| Formula | Symmetry | Case | Theory | Result |
|---|---|---|---|---|
| Ca4Sb2Te | I-42d | - | derived from G0W0@HSE06 | widening of HSE06's gap by G0W0 0.46 eV |
| MnZnGe | P4/nmm | (001) surface | r2SCAN meta-GGA | work function 4.60 eV |